Calculated properties

rev-vdW-DF2 gives the band of the Si-O stretch of OH bonded to Si (mixed with the bend of OH bonded to Si; motion of the slab's own bonds; 6 modes per cell) at the reacting site before the step O-H* + SiMe3(OMe) → O-SiMe2(OMe)* + CH4 on hydroxylated (101) face of α-cristobalite SiO2 with 4.9 OH nm⁻² present as single silanols (simulation cell of 1.6 nm²) a ⟨d⟩ of the stretching bonds of 1.645 Å.